{"compound": "a-Nb2O5", "system": "reaction Nb-O + HBr → Nb-Br + H-O of one molecule with one Nb-O bond, before reaction, molecule next to a 1.94 Å scissile bond chosen as representative, where the attacked niobium has 7 O ligands and the leaving oxygen binds 2 Nb at 166° to the bond", "method": "r2SCAN+rVV10", "remark": "a learned potential made the glass", "distance between the attacked Nb and the leaving O [Å]": 2.00, "distance of the molecule's bromine atom from the attacked niobium atom [Å]": 2.87, "r(Br_mol···H_transferred) [Å]": 1.45, "distance between the leaving O and the transferred H [Å]": 3.38}